Simulation summary

interstitial H in amorphous InGaZnO4, mean over sites / HSE06 + transition-state theory with r2SCAN prefactors (remark: a learned potential made the glass; not checked against measurements; in r2SCAN it would probably ionise first at some sites) / order of magnitude (log10) of the per-second rate of the lowest-barrier H hop among the metals at 100 °C, charge state -1: 2.6 / order of magnitude (log10) of the per-second rate of the lowest-barrier H hop among the metals at 250 °C, charge state -1: 5.6 / order of magnitude (log10) of the per-second rate of the lowest-barrier H hop among the metals at 400 °C, charge state -1: 7.3
(H$_{2}$)_i in amorphous In–Ga–Zn–O (In:Ga:Zn = 3:1:1), sites beside voids, averaged / HISS + transition-state theory with r2SCAN prefactors (remark: a learned potential made the glass; not checked against measurements) / log₁₀(k/s⁻¹), H$_{2}$ to M–H + hydroxyl via the lowest barrier, charge state 0, 100 °C: 4.0 / log₁₀(k/s⁻¹), H$_{2}$ to M–H + hydroxyl via the lowest barrier, charge state 0, 250 °C: 6.3 / log₁₀(k/s⁻¹), H$_{2}$ to M–H + hydroxyl via the lowest barrier, charge state 0, 400 °C: 7.6
an O vacancy holding two H in amorphous In-Ga-Zn oxide (In:Ga:Zn = 5:1:3), mean over sites / HSE06 + transition-state theory with r2SCAN prefactors (remark: a learned potential made the glass; not checked against measurements) / order of magnitude (log10) of the per-second rate of the lowest-barrier H hop among the metals at 100 °C, charge state 0: 2.3 / order of magnitude (log10) of the per-second rate of the lowest-barrier H hop among the metals at 250 °C, charge state 0: 5.5 / order of magnitude (log10) of the per-second rate of the lowest-barrier H hop among the metals at 400 °C, charge state 0: 7.3
(H$_{2}$)_i in amorphous In–Ga–Zn–O (In:Ga:Zn = 3:1:2), sites beside voids, averaged / DD-PBE0 + transition-state theory with r2SCAN prefactors (remark: a learned potential made the glass; not checked against measurements) / lg of the lowest-barrier H$_{2}$ hop rate in s⁻¹ at 100 °C and charge 0: -1.0 / lg of the lowest-barrier H$_{2}$ hop rate in s⁻¹ at 250 °C and charge 0: 2.7 / lg of the lowest-barrier H$_{2}$ hop rate in s⁻¹ at 400 °C and charge 0: 4.8